At the r2SCAN meta-GGA level, W on C's site in C [Fd-3m] (in its lowest form at each charge) shows a ΔV$_{rel}$ (q = -1, E$_F$ = E$_V$) of 15.7 Å^3, a relaxation volume of the defect with charge -1, electron chemical potential at the CBM of 14.9 Å^3, a lowest (most negative or least positive) strain derivative of the formation energy among defect orientations, (001) biaxial tension, charge state -1, Fermi level at the valence band maximum of -822 meV/%, a (dE_f/dε_∥)_max over orientations, (001) biaxial strain, tension positive, q = -1, E$_F$ = E$_{VBM}$ of -725 meV/%, a rate of change of the formation energy with uniaxial-stress tensile strain along [110], q = -1, Fermi energy at the valence band edge, lowest value over orientations of -405 meV/% and an upper limit over orientations of the formation energy vs. tensile strain slope, uniaxial stress along [110], charge -1, Fermi energy at the valence band edge of -358 meV/%.

At the HSE06 hybrid DFT level, a chlorine dopant on an oxygen site in rock-salt magnesium monoxide (ground-state structure at each charge state q) (remark: not checked against measurements) shows a ΔV$_{rel}$ (q = +1, E$_F$ = E$_V$) of 13.9 Å^3, a relaxation volume of the defect with charge +1, electron chemical potential at the CBM of 24.2 Å^3, a sensitivity of the defect formation energy to biaxial tensile strain in the (001) plane, charge state +1, electron chemical potential at the VBM of -197 meV/% and a strain derivative of the defect formation energy under uniaxial tension along [110], charge state +1, Fermi level at the VBM of -94 meV/%.

At the r2SCAN meta-GGA level, an interstitial nitrogen atom in wurtzite zinc monoxide (ground-state structure at each charge state q) (remark: not checked against measurements) shows a ΔV$_{rel}$ (q = +1, E$_F$ = E$_V$) of 14.7 Å^3, a relaxation volume of the defect with charge +1, electron chemical potential at the CBM of 16.3 Å^3, a sensitivity of the defect formation energy to biaxial tensile strain in the (001) plane, charge state +1, electron chemical potential at the VBM of -151 meV/%, a rate of change of the formation energy with uniaxial-stress tensile strain along [100], q = +1, Fermi energy at the valence band edge, lowest value over orientations of -49 meV/% and an upper limit over orientations of the formation energy vs. tensile strain slope, uniaxial stress along [100], charge +1, Fermi energy at the valence band edge of -22 meV/%.

According to DD-r2SCAN, a tantalum dopant on a hafnium site in polar orthorhombic hafnium(IV) oxide [Pca2$_1$] (ground-state structure at each charge state q) (remark: not checked against measurements) has a relaxation volume ΔV$_{rel}$ of the 0 charge state of -1.6 Å^3.

At the r2SCAN meta-GGA level, Si on Zr's site next to interstitial H in monoclinic ZrO2 [P21/c] (in its lowest form at each charge) (remark: not checked against measurements) shows a ΔV$_{rel}$ (q = -1, E$_F$ = E$_V$) of 10.6 Å^3, a relaxation volume of the defect with charge -1, electron chemical potential at the CBM of 10.5 Å^3, a sensitivity of the defect formation energy to biaxial tensile strain in the (001) plane, charge state -1, electron chemical potential at the VBM of -89 meV/% and a strain derivative of the defect formation energy under uniaxial tension along [100], charge state -1, Fermi level at the VBM of -107 meV/%.

According to DFT (PBEsol), a platinum dopant on a titanium site in C54-titanium disilicide (remark: not checked against measurements) has a defect relaxation volume of -1.6 Å^3, a slope of the defect formation energy versus biaxial strain in the (001) plane (tensile positive) of 23 meV/% and a dE_f/dε (uniaxial stress ∥ [100], tensile ε > 0) of 30 meV/%.

At the r2SCAN meta-GGA level, a hafnium dopant on a cobalt site in fluorite-type cobalt disilicide [Fm$\bar{3}$m] (remark: not checked against measurements) shows a defect relaxation volume of 16.4 Å^3, a biaxial strain coefficient of the defect formation energy ((001) plane, tensile positive), lowest value over all orientations of -457 meV/%, a largest (most positive or least negative) strain derivative of the formation energy among defect orientations, (001) biaxial tension of -13 meV/%, a dE_f/dε for uniaxial stress ∥ [100] (ε > 0 in tension, min. over orientations) of -143 meV/% and a strain derivative of the defect formation energy for uniaxial stress along [100] (tensile strain positive), maximum over defect orientations of 134 meV/%.

At the DFT (PBEsol) level, an interstitial palladium atom in ordered Hf$_{0.5}$Zr$_{0.5}$O$_2$ [Pc] (atomically ordered alloy, minimum-energy site along the migration pathway) (remark: a rival form or path lies close; not checked against measurements) shows a relaxation volume ΔV$_{rel}$ of the 0 charge state of 14.4 Å^3.

According to r2SCAN meta-GGA, a pair made of an interstitial oxygen atom and the carbon self-interstitial in 4H-carborundum [P6$_3$mc] (ground-state structure at each charge state q) (remark: not checked against measurements) has a relaxation volume ΔV$_{rel}$ of the 0 charge state of 18.2 Å^3, a slope of the defect formation energy versus biaxial strain in the (001) plane (tensile positive) for charge state 0 of -298 meV/%, a dE_f/dε for uniaxial stress ∥ [100] (ε > 0 in tension, q = 0, min. over orientations) of -171 meV/% and a maximum ∂E$_{form}$/∂ε over orientations, uniaxial tension along [100] with lateral relaxation, charge state 0 of -22 meV/%.

At the HSE06 hybrid DFT level, a pair made of a nitrogen dopant on an oxygen site and a fluorine dopant on an oxygen site in rutile tin(IV) oxide (ground-state structure at each charge state q) (remark: not checked against measurements) shows a ΔV$_{rel}$ (q = +1, E$_F$ = E$_V$) of 3.7 Å^3 and a relaxation volume of the defect with charge +1, electron chemical potential at the CBM of 12.5 Å^3.

At the r2SCAN meta-GGA level, a pair made of an oxygen vacancy defect and a magnesium dopant on an aluminum site in α-aluminum(III) oxide [R$\bar{3}$c] (ground-state structure at each charge state q) (remark: not checked against measurements) shows a relaxation volume ΔV$_{rel}$ of the 0 charge state of 3.4 Å^3.

At the r2SCAN meta-GGA level, interstitial Ga in wurtzite AlN [P63mc] (in the lowest form on its migration path) (remark: a rival form or path lies close; not checked against measurements) shows a ΔV$_{rel}$ (q = +3, E$_F$ = E$_V$) of 11.9 Å^3 and a relaxation volume of the defect with charge +3, electron chemical potential at the CBM of 32.1 Å^3.

At the r2SCAN meta-GGA level, N$_\text{i}$ migration in copper dialuminide [I4/mcm] (N surrounded by 2 Al and 2 Cu at the rate-determining saddle point for three-dimensional diffusion) (remark: rough, from a coarse k-mesh) shows a defect relaxation volume of 8.8 Å^3.

According to DD-r2SCAN, N on Ge's site next to interstitial O in diamond-cubic Ge [Fd-3m] (in its lowest form at each charge) has a relaxation volume ΔV$_{rel}$ of the 0 charge state of -5.4 Å^3, a (dE_f/dε_∥)_min over orientations, (001) biaxial strain, tension positive, q = 0 of 25 meV/%, a biaxial strain coefficient of the defect formation energy ((001) plane, tensile positive), highest value over all orientations, charge state 0 of 48 meV/%, a dE_f/dε for uniaxial stress ∥ [110] (ε > 0 in tension, q = 0, min. over orientations) of -80 meV/% and a maximum ∂E$_{form}$/∂ε over orientations, uniaxial tension along [110] with lateral relaxation, charge state 0 of 104 meV/%.

According to RPBE, a cadmium dopant on a ruthenium site in CsCl-type ruthenium monoaluminide (remark: not checked against measurements) has a defect relaxation volume of 7.0 Å^3, a slope of the defect formation energy versus biaxial strain in the (001) plane (tensile positive) of -90 meV/% and a dE_f/dε (uniaxial stress ∥ [100], tensile ε > 0) of -31 meV/%.

According to HSE06 hybrid DFT, Al on Si's site next to B on Si's site in diamond cubic Si [Fd-3m] (in its lowest form at each charge) has a ΔV$_{rel}$ (q = -1, E$_F$ = E$_V$) of -11.9 Å^3, a relaxation volume of the defect with charge -1, electron chemical potential at the CBM of -9.0 Å^3, a sensitivity of the defect formation energy to biaxial tensile strain in the (001) plane, charge state -1, electron chemical potential at the VBM of 91 meV/%, a rate of change of the formation energy with uniaxial-stress tensile strain along [110], q = -1, Fermi energy at the valence band edge, lowest value over orientations of 24 meV/% and an upper limit over orientations of the formation energy vs. tensile strain slope, uniaxial stress along [110], charge -1, Fermi energy at the valence band edge of 61 meV/%.

According to HSE06 hybrid DFT, Cu on Ge's site in rutile GeO2 [P42/mnm] (in its lowest form at each charge) (remark: not checked against measurements) has a ΔV$_{rel}$ (q = -1, E$_F$ = E$_V$) of 2.2 Å^3 and a relaxation volume of the defect with charge -1, electron chemical potential at the CBM of -6.2 Å^3.

According to r2SCAN meta-GGA, silicon at a substitutional site in iridium [Fm$\bar{3}$m] has a relaxation volume in a 216-site supercell of -1.8 Å^3, a separation between the defect atom and its nearest Ir neighbour of 2.70 Å and a Bader charge of the Si defect atom of 1.01 e.

At the DD-r2SCAN level, a sodium dopant on a gallium site in wurtzite gallium mononitride (ground-state structure at each charge state q) (remark: not checked against measurements) shows a ΔV$_{rel}$ (q = -2, E$_F$ = E$_V$) of 8.3 Å^3, a relaxation volume of the defect with charge -2, electron chemical potential at the CBM of -3.7 Å^3, a sensitivity of the defect formation energy to biaxial tensile strain in the (001) plane, charge state -2, electron chemical potential at the VBM of -135 meV/% and a strain derivative of the defect formation energy under uniaxial tension along [100], charge state -2, Fermi level at the VBM of -45 meV/%.

At the r2SCAN meta-GGA level, a cobalt dopant on an aluminum site in CuAl [C2/m] (2d Wyckoff site of Al, cell setting with β = 125°) (remark: it's magnetic in only some functionals) shows a relaxation volume in a 240-site supercell of -3.0 Å^3, a separation between the defect atom and its nearest Cu neighbour of 2.39 Å, a Bader charge of the Co defect atom of -0.47 e and a Co defect site moment along the supercell's total magnetic moment of 1.51 Bohr magnetons.

According to r2SCAN meta-GGA, a pair made of an oxygen dopant on an arsenic site and a copper dopant on a gallium site in zinc-blende gallium monoarsenide [F$\bar{4}$3m] (ground-state structure at each charge state q) has a ΔV$_{rel}$ (q = -1, E$_F$ = E$_V$) of -20.7 Å^3, a relaxation volume of the defect with charge -1, electron chemical potential at the CBM of -38.5 Å^3, a sensitivity of the defect formation energy to biaxial tensile strain in the (001) plane, charge state -1, electron chemical potential at the VBM of 107 meV/%, a rate of change of the formation energy with uniaxial-stress tensile strain along [110], q = -1, Fermi energy at the valence band edge, lowest value over orientations of 29 meV/% and an upper limit over orientations of the formation energy vs. tensile strain slope, uniaxial stress along [110], charge -1, Fermi energy at the valence band edge of 76 meV/%.

According to HSE06 hybrid DFT, a pair made of an interstitial hydrogen atom and a nitrogen dopant on an oxygen site in A-type lanthanum sesquioxide (ground-state structure at each charge state q) (remark: the pair may not be bound; not checked against measurements) has a ΔV$_{rel}$ (q = -2, E$_F$ = E$_V$) of 8.2 Å^3, a relaxation volume of the defect with charge -2, electron chemical potential at the CBM of 6.5 Å^3, a sensitivity of the defect formation energy to biaxial tensile strain in the (001) plane, charge state -2, electron chemical potential at the VBM of -126 meV/% and a strain derivative of the defect formation energy under uniaxial tension along [100], charge state -2, Fermi level at the VBM of -21 meV/%.

According to RPBE, interstitial C in Fe [Im-3m] (ferromagnetic, most stable site, C next to 6 Fe) (remark: rough, from a coarse k-mesh) has a defect relaxation volume of 11.1 Å^3.

At the RPBE level, Ge on Nb's site in Nb [Im-3m] (remark: the same calculation in PBEsol missed its lab check) shows a defect relaxation volume of -3.6 Å^3, a slope of the defect formation energy versus biaxial strain in the (110) plane (tensile positive) of 19 meV/% and a dE_f/dε (uniaxial stress ∥ [100], tensile ε > 0) of 11 meV/%.

At the r2SCAN meta-GGA level, tin at a substitutional site in metallic silver [Fm$\bar{3}$m] (remark: the same calculation in PBEsol missed its lab check) shows a defect relaxation volume of 5.7 Å^3, a slope of the defect formation energy versus biaxial strain in the (111) plane (tensile positive) of -40 meV/% and a dE_f/dε (uniaxial stress ∥ [100], tensile ε > 0) of -5 meV/%.

According to HSE06 hybrid DFT, a pair made of a silicon vacancy defect and a boron dopant on a germanium site in zinc-blende Si$_{0.5}$Ge$_{0.5}$ (ordered alloy, ground-state structure in each charge state) (remark: the spin is unsure; not checked against measurements) has a ΔV$_{rel}$ (q = -1, E$_F$ = E$_V$) of -23.3 Å^3, a relaxation volume of the defect with charge -1, electron chemical potential at the CBM of -20.5 Å^3, a sensitivity of the defect formation energy to biaxial tensile strain in the (001) plane, charge state -1, electron chemical potential at the VBM of 160 meV/%, a rate of change of the formation energy with uniaxial-stress tensile strain along [110], q = -1, Fermi energy at the valence band edge, lowest value over orientations of 50 meV/% and an upper limit over orientations of the formation energy vs. tensile strain slope, uniaxial stress along [110], charge -1, Fermi energy at the valence band edge of 104 meV/%.

According to r2SCAN meta-GGA, a pair made of a boron vacancy defect and an oxygen dopant on a nitrogen site in c-boron nitride (ground-state structure at each charge state q) (remark: not checked against measurements) has a relaxation volume ΔV$_{rel}$ of the 0 charge state of 0.7 Å^3, a slope of the defect formation energy versus biaxial strain in the (001) plane (tensile positive) for charge state 0 of -25 meV/%, a dE_f/dε for uniaxial stress ∥ [110] (ε > 0 in tension, q = 0, min. over orientations) of -38 meV/% and a maximum ∂E$_{form}$/∂ε over orientations, uniaxial tension along [110] with lateral relaxation, charge state 0 of 13 meV/%.

According to r2SCAN meta-GGA, an aluminum vacancy defect in Al$_8$Mo$_3$ [C2/m] (Wyckoff multiplicity 4, site symmetry m, lowest such form found, β = 101°) has a relaxation volume in a 99-site supercell of -6.3 Å^3.

According to r2SCAN meta-GGA, a pair made of a single vacancy and titanium at a substitutional site in hexagonal close-packed elemental ruthenium (at the global minimum of its migration energy profile) (remark: a rival form or path lies close; the same calculation in PBEsol missed its lab check) has a defect relaxation volume of -2.1 Å^3.

According to RPBE, an arsenic dopant on a silicon site in CaF2-type nickel disilicide (remark: not checked against measurements) has a defect relaxation volume of 5.9 Å^3, a slope of the defect formation energy versus biaxial strain in the (001) plane (tensile positive) of -29 meV/% and a dE_f/dε (uniaxial stress ∥ [100], tensile ε > 0) of -9 meV/%.

According to r2SCAN meta-GGA, a sulfur dopant on a molybdenum site in tetragonal moly disilicide (remark: not checked against measurements) has a defect relaxation volume of 7.3 Å^3, a slope of the defect formation energy versus biaxial strain in the (001) plane (tensile positive) of -122 meV/% and a dE_f/dε (uniaxial stress ∥ [100], tensile ε > 0) of -47 meV/%.

According to DFT (PBEsol), Cd on Mo's site in Mo [Im-3m] (remark: this method missed its lab check) has a defect relaxation volume of 2.8 Å^3, a slope of the defect formation energy versus biaxial strain in the (110) plane (tensile positive) of -54 meV/% and a dE_f/dε (uniaxial stress ∥ [100], tensile ε > 0) of -24 meV/%.